Calculated properties

When orthorhombic stannous iodide (SnI2) (Pmma, No. 51) is calculated with HSE06, the computed band gap is 1.78 eV. Experimentally, SnI2 (C2/m) has a band gap of 2.4 eV. We ran GW (G0W0 from r²SCAN) on tetragonal LiSrN (P4/nmm, No. 129) (start: r²SCAN) and found that its computed band gap is 1.97 eV. When orthorhombic SiAsH (Cmc21, No. 36) is calculated with a calculation of effective masses (r²SCAN on HSE06+D3's structure, without spin-orbit coupling), the m_h* along the lightest direction is 0.85 m₀, the hole effective mass in the heaviest direction is 1.68 m₀, the VB1–VB2 splitting at the VBM is 0.43 eV, the closest approach in energy of the next band to the lowest conduction band in the vicinity of the CBM is 0.92 eV and the smallest energy separation to the next band among states near the valence band maximum is 0.15 eV. We ran HSE06 on orthorhombic Li4LuTaO6 (Imm2, No. 44) and found that its computed band gap is 5.23 eV. We ran r2SCAN on orthorhombic YSBr (Pmmn, No. 59) and found that its electron effective mass for density of states calculations is 1.32 m₀, its lightest principal electron mass is 0.62 m₀, its maximum directional electron effective mass is 1.73 m₀, its energy of the next band above the CBM at the same k-point, relative to the CBM is 0.40 eV, its m*_DOS,h is 1.33 m₀ and its m_h* along the lightest direction is 0.28 m₀. We ran Boltzmann equation in PET-OMAD (on a structure that the potential relaxed and DFT didn't) on irarsite (IrAsS) (P213) (temperature: 300) and found that its average lattice thermal conductivity at 300 K from the Boltzmann transport equation with a machine-learned potential is 37.20 W/m·K, its phonon thermal conductivity in the direction of highest conductivity at 300 K from Boltzmann transport calculations with an ML potential is 37.20 W/m·K, its smallest eigenvalue of κ_lat (ML potential, phonon BTE, T = 300 K) is 37.2 W/m·K, its ratio of largest to smallest principal lattice thermal conductivity at 300 K from the phonon Boltzmann equation with a machine-learnt potential is 1.00, its isotopically pure mean κ_L at 300 K (MLIP, BTE) is 37.60 W/m·K and its average phonon broadening relative to mode frequency at 300 K from the BTE with a machine-learning force field is 0.3 %. We ran r²SCAN+rVV10 on LiHgBS3 (P-6c2) and found that its net magnetization is 0.00 μB per atom. When Ag5Au3S4 (R-3m) (gap: HSE06, wavelength: 800, thickness: 500) is calculated with an independent-particle absorption spectrum (r²SCAN, shifted to HSE06's gap), the computed absorption onset relative to the band gap is 0.26 eV, the index of refraction at 800 nm is 3.12 and the birefringence at a wavelength of 800 nm is 0.000.